Crystal & Symmetry & Theory & N(E) within ~0.4 eV of E_F [states/eV per atom] \\
\hline
Si5C3Sn2 & Imm2 & AM05 & 0.262 \\
9R-barium ruthenate & R-3m & DFT-LDA & 0.606 \\